Computed values

amorphous Ga-Zn oxide (Ga:Zn = 1:1), O atom (bonded to 2 Ga and 1 Zn at 1.82 to 1.96 Å) (the lower in coupling of 2 such), defect-free, quenched sample 4 | r²SCAN (remark: such values missed their lab check; a learned potential made the glass) | ¹⁷O quadrupolar coupling constant C_Q: 5.69 MHz | quadrupolar asymmetry: 0.64
bare ruthenium (0001) substrate, band of the antisymmetric N-C stretch of CH3 bonded to N (mixed with the rock of CH3 bonded to N; one mode per cell) at the reacting site before the step SiMe3* → SiMe2* + Me* (earlier: SiMe3(NMe2) dissociates at its bond to NMe2), lateral cell size 1.0 nm² | rev-vdW-DF2 (remark: such values missed their lab check in r2SCAN+rVV10) | harmonic frequency: 1107 cm-1